Calculated properties

r²SCAN+rVV10 predicts that a cubic La2O3(110)/cubic GaP(110) stack has a W_sep of 1.41 J m-2, a shortest interfacial contact distance of 1.91 Å and an interfacial dipole of -3.30 eV.